According to DFT (r2SCAN), hexagonal Ni₂In (space group P6₃/mmc) (remark: doubtful: the average over energy may be far from the value at the Fermi level itself, and can even change the other way) has a density of states within about 0.2 eV of the Fermi energy of 0.652 states/eV per atom.

According to DFT-PBE, KBSe₂ (space group Cm) (under an applied pressure of 5 GPa) has a density of states within about 0.2 eV of the Fermi energy of 0.377 states/eV per atom and an average Fermi velocity of 3.172 10⁵ m/s.

At the PW91 level, zirconium titanium silicide (ZrTiSi₄) (space group Amm2) (+3% biaxial (001) strain at constant perpendicular cell length) shows a density of states within about 0.2 eV of the Fermi energy of 0.275 states/eV per atom.

At the DFT-PBE level, indium aluminum oxide (InAlO₃) (space group Pm3̄m) shows a density of states within about 0.2 eV of the Fermi energy of 0.228 states/eV per atom.

According to DFT (r2SCAN), niobium carbide (Nb₂C) (space group P3̄m1) has a density of states within about 0.2 eV of the Fermi energy of 0.331 states/eV per atom and an average Fermi velocity of 3.375 10⁵ m/s.

According to DFT-PBE, sodium zinc germanide (Na₂ZnGe) (space group Cmcm) (remark: doubtful) has a density of states within about 0.2 eV of the Fermi energy of 0.083 states/eV per atom.

According to SCAN, strontium titanium tantalum oxide (Sr₂TiTaO₆) (space group P4/mmm) has a density of states within about 0.2 eV of the Fermi energy of 0.204 states/eV per atom.

At the DFT (r2SCAN) level, NiPt₂ intermetallic (space group Fm3̄m) shows a density of states within about 0.2 eV of the Fermi energy of 0.654 states/eV per atom, an average Fermi velocity of 3.377 10⁵ m/s, a spin polarization P close to the Fermi level of -41.00 % and a largest local magnetic moment (spin contribution) of 1.217 μB.

According to DFT-PBEsol, Si₂Bi₂O (space group I4/mmm) has a density of states within about 0.2 eV of the Fermi energy of 0.364 states/eV per atom.

At the AM05 level, Pd (space group Cmcm) shows a density of states within about 0.2 eV of the Fermi energy of 1.643 states/eV per atom, an average Fermi velocity of 3.177 10⁵ m/s and an energy relative to the I4/mmm phase of 130.6 meV per atom.

According to DFT-PBEsol, Cd4SeTe3 (space group C2/m) has a density of states within about 0.2 eV of the Fermi energy of 0.417 states/eV per atom.

According to PW91, Ni3Si (space group Pm-3m) (remark: doubtful) has a density of states within about 0.2 eV of the Fermi energy of 0.473 states/eV per atom.

According to DFT (LDA), WMo intermetallic (space group R3̄m) (under an applied pressure of 6 GPa) (remark: doubtful: the k-mesh, or the interpolation on it, may be too coarse) has a density of states within about 0.2 eV of the Fermi energy of 0.780 states/eV per atom and an average Fermi velocity of 6.889 10⁵ m/s.

At the rSCAN level, ZrSi3C2Ge2 (space group P3m1) (remark: doubtful) shows a density of states within about 0.2 eV of the Fermi energy of 0.100 states/eV per atom.

According to DFT-PBEsol, palladium nickel germanide (PdNiGe₂) (space group P2₁/m) (-3% biaxial strain parallel to (010)) has a density of states within about 0.2 eV of the Fermi energy of 0.329 states/eV per atom, an energy difference ΔE with respect to the unstrained lattice of 12.50 meV per atom and a mean in-plane stress (negative in compression) of -4.311 GPa.

According to DFT-PBEsol, barium iron molybdenum selenide (Ba₂FeMoSe₆) (space group I4/m) (remark: doubtful: the average over energy may be far from the value at the Fermi level itself, and can even change the other way) has a density of states within about 0.2 eV of the Fermi energy of 0.507 states/eV per atom.